First-principles data

crystal; space group; case; functional; remark; surface energy [J/m²]
Bi2SF4; R3m; (10-11) surface; r²SCAN+rVV10; -; 0.50
In2BiTe; P4/mmm; (001) surface; r²SCAN+rVV10; -; 0.41
Li7 Si2; P-3m1, No. 164; (01-11)-oriented surface; r2SCAN; perhaps lowered by a distortion; 0.69
N1 V3; Cmc21, No. 36; (131)-oriented surface; r2SCAN; -; 2.43
Ag2 O3 Pd1; P63cm, No. 185; (21-30)-oriented surface; r2SCAN; perhaps lowered by a distortion; 0.74
Ba1 La2 S4; I-42d, No. 122; (211)-oriented surface; r2SCAN; -; 0.69
BaNi3Ge2; P63/mmc; (0001) surface, no spin; r2SCAN; -; 0.96
B1 Na3 Se3; P21/c, No. 14; (001)-oriented surface; r2SCAN; -; 0.20
ScAsS; P3m1; (0001) surface; r2SCAN; -; 0.06
NbS2; R-3m; (0001) surface; r²SCAN+D4; -; 0.15
Sr2La2Ge2O9; P21/c; (20-1) surface; r2SCAN; -; 0.97
Ag1 As3 Si2; Cmc21, No. 36; (010)-oriented surface; r²SCAN+rVV10; -; 0.64
Se1 Te2; P2/c, No. 13; (001)-oriented surface; r2SCAN; -; 0.07
MgAu2O4; I41/a; (211) surface; r2SCAN; -; 1.31
Ag2 Bi4 C1 O9; Fmm2, No. 42; (511)-oriented surface; r²SCAN+rVV10; may be polar; 0.83
MgCdS2; R3m; (01-18) surface; r2SCAN; -; 0.56
Sb3 Se6 Y1; P21/m, No. 11; (10-2)-oriented surface; r2SCAN; -; 0.13
Cs2 Ga1 O1 Rb1 S2; P21/c, No. 14; (100)-oriented surface; r2SCAN; -; 0.31
Ag3 Ge5 P6; I-43m, No. 217; (111)-oriented surface; r²SCAN+rVV10; may be polar; 1.09
In3 S6 Sc1; P-31c, No. 163; (30-31)-oriented surface; r2SCAN; -; 0.29
Pb2 Pd3 Sb1; P63/mmc, No. 194; (11-20)-oriented surface; r2SCAN; -; 0.84
galena (PbS); -; (110)-oriented surface; r²SCAN+rVV10; -; 0.47
V3W; Pm-3n; (221) surface; r2SCAN; -; 3.00
As1 Sb1 Si1 Zn1; Cc, No. 9; (021)-oriented surface; r2SCAN; may be polar; 0.78